Computed values

* tetragonal ZrO₂, neutral Zr monovacancy (V_Zr), 24-atom cell, O-rich: r2SCAN (remark: doubtful) E_form 5.51 eV
* tetragonal TiZrCN (P4/mmm), neutral N monovacancy (V_N), 32-atom cell, from the pure elements: r2SCAN E_form 2.87 eV
* orthorhombic GaAlN₂ (C222), neutral N self-interstitial (Nᵢ), under -1.5% of biaxial strain in the (110) plane ({100} on the underlying cubic axes), 32-atom cell, from the pure elements: MS2 (remark: doubtful: it includes the strain energy of another functional's geometry) E_form 5.50 eV
* trigonal Sc₃C₂F (P3̄m1), neutral C monovacancy (V_C), 24-atom cell, from the pure elements: PBEsol E_form 1.54 eV